hydroxylated m-HfO₂(1̄11) with 2.3 terminal and 2.3 bridging OH groups per nm², band of the antisymmetric C-H stretch of CH3 bonded to C (3 modes per cell) at the reacting site after the step O-H* + GaEt3 → O-GaEt2* + C2H6, 1.3 nm² supercell by PBEsol (remark: not checked against measurements; the product may have lower forms) → infrared intensity (per cell, field normal to the surface) 29 km/mol
OH/H-terminated AlN(101̄0) (one OH on each surface Al, one H on each surface N), band of the N-H stretch of weakly hydrogen-bonded NH bonded to three Al (the higher in wavenumber of 2 such; one mode per cell) at the reacting site after the step O-H* + MoO2Cl2 → O-MoO2Cl* + HCl, 0.9 nm² supercell by rev-vdW-DF2 (remark: not checked against measurements; the product may have lower forms) → infrared intensity (per cell, field normal to the surface) 37 km/mol
OH-terminated α-cristobalite SiO₂(101) with 4.9 single Si-OH groups per nm², band of the antisymmetric Si-O stretch of O bonded to Ru and two Si (one mode per cell) at the reacting site after the step O-Ru(C5H5)* + H2O → O-Ru(OH)* + CpH (earlier: RuCp2 binds at O-H and loses Cp as CpH), 1.6 nm² supercell by rev-vdW-DF2 (remark: not checked against measurements; the product may have lower forms) → infrared intensity (per cell, field normal to the surface) 1.2 km/mol
otherwise clean Si0.25Ge0.75(001)-2×1, band of the bend of SiH bonded to three Ge (2 modes per cell) at the reacting site before the step H* + H* → H2(g) (at neighbouring atoms of two dimers in one row (Si-H and Si-H)), 2.5 nm² supercell by PBEsol (remark: not checked against measurements) → infrared intensity (per cell, field normal to the surface) 0.1 km/mol
H-terminated Ge(110) (apart from the reaction site), band of the scissor of AsH2 bonded to Ge (one mode per cell) at the reacting site after the step AsH3(g) → AsH2* + H* (at two bonded surface atoms (bare Ge and bare Ge)), 1.4 nm² supercell by r²SCAN+rVV10 (remark: not checked against measurements; the product may have lower forms) → infrared intensity (per cell, field normal to the surface) 0.0 km/mol
pristine Mo(110) slab, band of the torsion of CH3 bonded to three Mo (one mode per cell) at the reacting site after the step NMe2* → NMe* + CH3* (earlier: NMe2 is adsorbed alone), 1.1 nm² supercell by PBEsol (remark: not checked against measurements; the product may have lower forms) → infrared intensity (per cell, field normal to the surface) 0.0 km/mol
H–Si(100)(2×1) with one Si–H bond per dimer atom, band of the antisymmetric stretch of H bonded to two B (the lower in wavenumber of 2 such; one mode per cell) at the reacting site after the step Si-H* + B2H6 → Si-B2H5* + H2, 1.2 nm² supercell by rev-vdW-DF2 (remark: not checked against measurements; the product may have lower forms) → infrared intensity (per cell, field normal to the surface) 39 km/mol
a-InGaZnO₄ with 6.9 surface OH sites per nm², band of the bend of OH bonded to Ga and In (the 2nd highest in wavenumber of 4 such; one mode per cell) at the reacting site before the step O-H* + O-AlCl2* → (O)2AlCl* + HCl (earlier: AlCl3 monomer binds at O-H and loses Cl as HCl), 1.2 nm² supercell by rev-vdW-DF2 (remark: not checked against measurements; one small patch, and a learned potential made the glass; other bonds also changed, which the equation doesn't show) → infrared intensity (per cell, field normal to the surface) 12 km/mol
clean Si₀.₅Ge₀.₅(001) (2 × 1), band of the antisymmetric deformation of SiH3 bonded to Si (2 modes per cell) at the reacting site after the step Si2H6(g) → Si2H5* + H* (at the two atoms of one dimer (bare Si and bare Si)), 2.5 nm² supercell by r²SCAN+rVV10 (remark: not checked against measurements; the product may have lower forms) → infrared intensity (per cell, field normal to the surface) 55 km/mol
bare Ir(111), band of the antisymmetric deformation of CH3 bonded to N (the lower in wavenumber of 2 such; one mode per cell) at the reacting site before the step NMe2* + H* → HNMe2 (earlier: HNMe2 dissociates at a bond to H), 1.0 nm² cell by r²SCAN+rVV10 (remark: not checked against measurements) → infrared intensity (per cell, field normal to the surface) 0.0 km/mol
β-Si3N4(0001) with 6.0 NH2 and 6.0 NH per nm², band of the free N-H stretch of hydrogen-bonded NH2 bonded to Si (the higher in wavenumber of 2 such; one mode per cell) at the reacting site before the step N-H* + N-Hf(NH2)3* → (N)2Hf(NH2)2* + NH3 (earlier: HfCl4 binds at N-H and loses Cl as HCl, then NH3 replaces the grafted group's Cl with NH2, releasing HCl (three times)), 1.5 nm² cell by r²SCAN+rVV10 (remark: not checked against measurements) → infrared intensity (per cell, field normal to the surface) 0.3 km/mol
fluorinated α-Al2O3(1-102), with 8.2 terminal F and 8.2 bridging F per nm², band of the Al-F stretch of F bonded to Al (the higher in wavenumber of 2 such; one mode per cell), 1.2 nm² supercell by PBEsol (remark: not checked against measurements) → infrared intensity (per cell, field normal to the surface) 530 km/mol
hydroxylated m-ZrO₂(1̄11) surface at a bridging OH coverage of 4.5 nm⁻², band of the bend of OH bonded to Hf and Zr (the higher in wavenumber of 2 such; one mode per cell) at the reacting site after the step O-H* + HfCl4 → O-HfCl3* + HCl, 1.3 nm² supercell by PBEsol (remark: not checked against measurements; the product may have lower forms) → infrared intensity (per cell, field normal to the surface) 26 km/mol
bare Ru(0001), band of the symmetric N-C stretch of CH3 bonded to N (5 modes per cell) at the reacting site after the step Ta(NMe2)5 → Ta(NMe2)4* + NMe2*, 1.0 nm² cell by PBEsol (remark: not checked against measurements; another conformer than in r2SCAN+rVV10; the product may have lower forms) → infrared intensity (per cell, field normal to the surface) 52 km/mol
pristine Rh(111) slab, band of the symmetric Rh-Si stretch of SiH bonded to three Rh (one mode per cell) at the reacting site before the step SiH3* → SiH2* + H* (earlier: SiH4 dissociates at its bond to H), 1.0 nm² supercell by PBEsol (remark: not checked against measurements; two H had left the Si atom beforehand, which the equation doesn't show) → infrared intensity (per cell, field normal to the surface) 3.9 km/mol